Simulation summary

At the TASK level, O-deficient site (V_O) with added H close to the a-ZrO₂/a-Al₂O₃ interface (0.1 Å from interface 1 on the amorphous Al₂O₃ side) (remark: one site in one model; shallow levels aren't counted; the passivant doesn't stay bonded at the defect; the defect moves or rebonds away from this site; includes a wider rearrangement of the stack) shows a stable defect charge at EF − EV = 0, with EV that of a-ZrO₂ of 3 e and a q at EF = E_CBM of amorphous ZrO₂ of -1 e.